Computed values

According to r2SCAN, Ca3Mg2As2S2 in R3m has a magnetic moment per atom of 0.00 μ_B/atom.

At the r2SCAN level, AlPO4 in P6422 shows a magnetic moment per atom of 0.00 μ_B/atom.

According to r2SCAN+rVV10, NaCdBi in F-43m, No. 216 has a magnetic moment per atom of 0.00 μ_B/atom.

At the r2SCAN+rVV10 level, LaAg3Sb2 in P-6m2 shows a magnetic moment per atom of 0.00 μ_B/atom.

At the r2SCAN level, ZnAl2SnAs4 in I-42m, No. 121 shows a magnetic moment per atom of 0.00 μ_B/atom.

At the r2SCAN level, ScIn2N3 in Pnma, No. 62 shows a magnetic moment per atom of 0.00 μ_B/atom.

According to r2SCAN+rVV10, BaYAuTeSe2 in C2/m, No. 12 has a magnetic moment per atom of 0.00 μ_B/atom.

At the r2SCAN level, Zr6Si in I4/mcm, No. 140 shows a magnetic moment per atom of 0.00 μ_B/atom.

According to r2SCAN, RbCaVO4 in P21/m, No. 11 has a magnetic moment per atom of 0.00 μ_B/atom.

At the r2SCAN level, Ca2AlVO6 in P21, No. 4 shows a magnetic moment per atom of 0.00 μ_B/atom.

At the r2SCAN level, Ru4O9 in C2/c shows a magnetic moment per atom of 0.00 μ_B/atom.

At the r2SCAN level, ZrNbMoN2 in P4/nmm shows a magnetic moment per atom of 0.00 μ_B/atom.

At the r2SCAN level, Ti7Si3 in P-1, No. 2 shows a magnetic moment per atom of 0.00 μ_B/atom.

According to r2SCAN+rVV10, CaPbSnGeTe4 in Pmmm has a magnetic moment per atom of 0.00 μ_B/atom.

According to r2SCAN+rVV10, ZnIn2P2Te in Imm2, No. 44 has a magnetic moment per atom of 0.00 μ_B/atom.

According to r2SCAN, Pr2Co2Al in Immm (remark: 4f moments left out) has a magnetic moment per atom of 0.47 μ_B/atom.

According to r2SCAN+U, CuMg4Ni3O8 in C2/m has a magnetic moment per atom of 0.44 μ_B/atom.

At the r2SCAN level, P2SeS4 in I-4 shows a magnetic moment per atom of 0.00 μ_B/atom.

According to r2SCAN, ZnRh2O5 in P63/mmc, No. 194 (remark: the magnetic order is undecided) has a magnetic moment per atom of 0.06 μ_B/atom.

According to r2SCAN+rVV10, GeV3OS4 in P3, No. 143 has a magnetic moment per atom of 0.02 μ_B/atom.

At the r2SCAN+rVV10 level, SiO in Pmna shows a magnetic moment per atom of 0.00 μ_B/atom.

At the r2SCAN+rVV10 level, NbPTe3Se in P2, No. 3 shows a magnetic moment per atom of 0.00 μ_B/atom.

According to r2SCAN+rVV10, V3Sb4 in C2/m, No. 12 has a magnetic moment per atom of 0.08 μ_B/atom.

According to r2SCAN, CuMgMo2N3 in P-6m2, No. 187 (remark: the magnetic order is undecided) has a magnetic moment per atom of 0.07 μ_B/atom.

According to r2SCAN, PmUSn3 in Pmma (remark: 4f moments left out) has a magnetic moment per atom of 0.00 μ_B/atom.

According to r2SCAN, La3Sc2AlO9 in C2/c, No. 15 has a magnetic moment per atom of 0.00 μ_B/atom.

According to r2SCAN+rVV10, CuCoCr2Te6 in R3m, No. 160 (remark: the magnetic order is undecided) has a magnetic moment per atom of 0.59 μ_B/atom.

According to r2SCAN, Co7Ge2 in Im-3m has a magnetic moment per atom of 1.28 μ_B/atom.

According to r2SCAN, LaYH4 in P4/mmm has a magnetic moment per atom of 0.00 μ_B/atom.

At the r2SCAN level, Th2Sc in Immm, No. 71 shows a magnetic moment per atom of 0.00 μ_B/atom.

According to r2SCAN, Rh4O3 in P2/c has a magnetic moment per atom of 0.00 μ_B/atom.

At the r2SCAN level, Zr7B3 in R-3m shows a magnetic moment per atom of 0.02 μ_B/atom.